gas-phase reaction Ca(OtBu)2 → Ca(OH)(OtBu) + Me2C=CH2 by ωB97M(2)//PBE0-D3(BJ) (remark: not checked against measurements) => activation enthalpy at 298 K (one step) 265.9 kJ/mol
oxidative addition reaction RuCl₂(CO)₂ + HCl → RuHCl₃(CO)₂ in the gas phase by PBE0-D3(BJ)//ωB97X-D3(BJ) (remark: the same calculation in ωB97M-V missed its lab check on activation energies) => activation enthalpy at 298 K (from separated reactants, singlet path) 66.4 kJ/mol